Simulation summary

TiRu (100)/cubic TaN (100), lattice match 2
functional: r2SCAN+rVV10
work of separation: 3.16 J/m²
shortest distance across: 2.20 Å
contact potential: 0.761 eV

R-3m PdCoO2(01-12) on F-43m AlP(110)
functional: r2SCAN+rVV10
remark: this method failed a lab check: work of separation
work of separation: 1.36 J/m²

InSb (110)/SnO2 (100)
functional: r2SCAN+rVV10
work of separation: 0.898 J/m²
shortest distance across: 2.17 Å
interface dipole: -1.45 eV

NiAl (110)/Au (111), lattice match 3
functional: r2SCAN+rVV10
work of separation: 2.93 J/m²
shortest distance across: 2.54 Å
contact potential: -0.235 eV